Computed values

hexagonal La2O3, zinc-for-lanthanum substitution (ZnLa), charge +1, spin 1, about Cs symmetry, nucleus: La with 7 O at 2.34 to 2.79 Å, 2.79 Å from the atom with the most spin, mean of 2 alike by hybrid DFT (HSE06) (remark: a lower, rearranged state exists; the isotropic part lacks core polarization) → principal ¹³⁹La hyperfine coupling of smallest magnitude -4.97 MHz, ¹³⁹La A-tensor principal component (intermediate in magnitude) -5.85 MHz, eigenvalue of the ¹³⁹La hyperfine interaction tensor with the largest absolute value -7.03 MHz